r2SCAN shifted to the HSE06 gap run on tetragonal FrClO4 [P4_2/nmc, #137] finished: RI (long-wavelength limit) = 1.54, high-frequency dielectric constant = 2.37, optical constant n at 589 nm = 1.55, zero-frequency electronic birefringence Δn(0) = 0.000, optical birefringence at 589 nm = 0.000, Abbe number Vd = 75
r2SCAN shifted to the HSE06 gap run on rhombohedral CaZrN2 [R-3m, #166] finished: RI (long-wavelength limit) = 2.78, high-frequency dielectric constant = 7.72, optical constant n at 589 nm = 3.39, zero-frequency electronic birefringence Δn(0) = 0.164, optical birefringence at 589 nm = 0.235, photon energy at which the direct absorption coefficient reaches 1 μm⁻¹ = 2.13 eV